First-principles data

formula  space group  functional  remark  average electron effective mass [m_0]
Sr2MgS3  P-3m1  PBEsol  -  0.42
SrSn4Se5  Immm  r2SCAN  -  0.15
KNaSnPbBr6  R3  LDA  -  0.59
ScAuS2  R3m  r2SCAN  -  0.44
Li2MgZnSb2  P-4m2  LDA  doubtful  0.16
Ba4As2BrI  R-3m  LDA  -  0.39
KCl2F  P4/mmm  PBEsol  -  0.50
LuZn2SbSO5  P1  r2SCAN+D3(BJ)  -  0.28